In₂AlNAs₂ in Imm2, #44, neutral nitrogen monovacancy (VN), 30-atom cell, chemical potentials of the pure elements
functional: r2SCAN meta-GGA
formation enthalpy: 0.7 eV

GeSi5N8 in Pm, neutral N vacancy (site 1 of 8), 28-atom cell, from the pure elements
functional: RPBE+D3
remark: doubtful: it includes the strain energy of another functional's geometry
formation enthalpy: 5.1 eV

Al₂Rh in P4/mmm, #123, neutral rhodium monovacancy (VRh), Al-rich environment, 24 atoms per supercell
functional: WC
formation enthalpy: 0.7 eV

InAlPAs in R3m, neutral O interstitial, 28-atom cell, from the pure elements
functional: MACE-MPA-0+D3(BJ) (machine-learned potential)
formation enthalpy: -2.7 eV

HfSnTe3S in Pm, neutral S-on-Sn antisite, 24-atom cell, from the pure elements
functional: r²SCAN+rVV10
remark: doubtful: it includes the strain energy of another functional's geometry
formation enthalpy: 1.4 eV

Ru₃Pt₅ in C2/m, #12, neutral ruthenium monovacancy (VRu) (next to 5 Pt and 7 Ru), Ru-rich environment, 24 atoms per supercell
functional: PET-MAD-S 1.6 (machine-learned potential)
formation enthalpy: 1.5 eV

HfNbS₄ in P3̄m1, #164, neutral lithium interstitial defect (Liᵢ), 24-atom cell, chemical potentials of the pure elements
functional: rev-vdW-DF2
formation enthalpy: -1.8 eV

YSc₂GaN₄ in R3m, #160, neutral scandium-on-yttrium antisite defect (ScY), 32-atom cell, chemical potentials of the pure elements
functional: DFT (PBEsol)
remark: doubtful: it includes the strain energy of another functional's geometry
formation enthalpy: -0.5 eV

Na₂CdSn in P6₃/mmc, #194, neutral sodium monovacancy (VNa), 32-atom cell, chemical potentials of the pure elements
functional: DFT (PBEsol)
remark: doubtful
formation enthalpy: 0.5 eV

InGaAlAs₃ in Imm2, #44, neutral arsenic monovacancy (VAs) (next to 2 Al and 2 In), 30-atom cell, chemical potentials of the pure elements
functional: DFT (PBEsol)
formation enthalpy: 2.9 eV

ferroelectric orthorhombic zirconium dioxide, neutral zirconium monovacancy (VZr), O-rich environment, 24 atoms per supercell
functional: r²SCAN+rVV10
remark: doubtful: it includes the strain energy of another functional's geometry
formation enthalpy: 5.7 eV

SrPd₂Ge₂ in I4/mmm, #139, neutral palladium monovacancy (VPd), 25-atom cell, chemical potentials of the pure elements
functional: DFT (PBEsol)
formation enthalpy: 1.5 eV

zinc-blende gallium phosphide in F4̄3m, #216, neutral gallium monovacancy (VGa), P-rich environment, 32 atoms per supercell
functional: DFT (PBEsol)
formation enthalpy: 3.6 eV

HfZrCN in P3m1, #156, neutral hydrogen interstitial defect (Hᵢ), 36-atom cell, chemical potentials of the pure elements
functional: PET-OMat-S (machine-learned potential)
formation enthalpy: 0.5 eV

Si₉Ge₃N₁₆ in P1, #1, neutral nitrogen monovacancy (VN) (site 8 of 16), 28-atom cell, chemical potentials of the pure elements
functional: DFT (PBEsol)
remark: doubtful: it includes the strain energy of another functional's geometry
formation enthalpy: 5.3 eV

HfZrN₂ in P6̄m2, #187, neutral nitrogen monovacancy (VN), 36-atom cell, chemical potentials of the pure elements
functional: PET-OMAD-S (machine-learned potential)
formation enthalpy: 3.3 eV

BeZnSe2 in P3m1, neutral Be-on-Zn antisite, 36-atom cell, from the pure elements
functional: PET-OMat-S (machine-learned potential)
formation enthalpy: -0.3 eV

hafnia in P4₂/nmc, #137, neutral hafnium monovacancy (VHf), 24-atom supercell at +3% equibiaxial strain parallel to (001), O-rich growth conditions
functional: WC
remark: doubtful: it includes the strain energy of another functional's geometry
formation enthalpy: 5.1 eV

Cu2InAlO4 in P-3m1, neutral O vacancy (next to 3 Al and 1 Cu), 32-atom cell, from the pure elements
functional: DFT (PBEsol)
remark: doubtful: it includes the strain energy of another functional's geometry
formation enthalpy: 5.4 eV

GaAl₃O₆ in R3, #146, neutral gallium monovacancy (VGa), 40-atom cell, chemical potentials of the pure elements
functional: SevenNet-l3i5 (machine-learned potential)
formation enthalpy: 8.3 eV

PdNiSi2 in Pmc21, neutral Pd-on-Ni antisite, 32-atom cell, from the pure elements
functional: r2SCAN meta-GGA
remark: doubtful: it includes the strain energy of another functional's geometry
formation enthalpy: 0.0 eV

Cr2S3 in R-3, neutral B interstitial, 30-atom cell, Cr-rich
functional: PET-OMat-S (machine-learned potential)
formation enthalpy: 2.0 eV

Zr₂Al in I4/mcm, #140, neutral nitrogen interstitial defect (Nᵢ), Al-rich environment, 24 atoms per supercell
functional: PET-OMat-S (machine-learned potential)
formation enthalpy: -3.0 eV

antifluorite dirhodium phosphide, neutral phosphorus-on-rhodium antisite defect (PRh), Rh-rich environment, 24 atoms per supercell
functional: r²SCAN+rVV10
remark: doubtful: it includes the strain energy of another functional's geometry
formation enthalpy: 5.3 eV

Pt₂CuAl₆ in P3̄m1, #164, neutral aluminum monovacancy (VAl) (next to 6 Al and 4 Pt), 36-atom cell, chemical potentials of the pure elements
functional: r2SCAN meta-GGA
remark: doubtful
formation enthalpy: 2.6 eV

LaAl₂Ge₂ in P3̄m1, #164, neutral germanium-on-aluminum antisite defect (GeAl), (0001) biaxial strain ε = -1.5%, 45-atom cell, relative to the pure elements
functional: PBE+D3
remark: doubtful: it includes the strain energy of another functional's geometry
formation enthalpy: 0.8 eV

SnSi₇ in Amm2, #38, neutral silicon-on-tin antisite defect (SiSn), Sn-rich environment, 32 atoms per supercell
functional: r2SCAN meta-GGA
formation enthalpy: -0.8 eV

HInO₂ in Pmn2₁, #31, neutral fluorine interstitial defect (Fᵢ), 32-atom cell, chemical potentials of the pure elements
functional: SevenNet-l3i5+D3(BJ) (machine-learned potential)
formation enthalpy: 0.8 eV

Ga₄SbAs₃ in P4̄3m, #215, neutral gallium-on-arsenic antisite defect (GaAs), 32-atom cell, chemical potentials of the pure elements
functional: PET-OMat-S (machine-learned potential)
formation enthalpy: 1.6 eV

tungsten mononitride in P6₃/mmc, #194, neutral nitrogen monovacancy (VN), N-rich environment, 32 atoms per supercell
functional: PET-OMAD-S (machine-learned potential)
formation enthalpy: 1.1 eV

HfTi₃O₈ in C222, #21, neutral native titanium interstitial (Tiᵢ), 36-atom cell, chemical potentials of the pure elements
functional: DFT (PBEsol)
formation enthalpy: -0.9 eV

MgSb2O6 in P42/mnm, neutral O vacancy (site 1 of 2), 36-atom cell, from the pure elements
functional: revTPSS
remark: doubtful: it includes the strain energy of another functional's geometry
formation enthalpy: 3.8 eV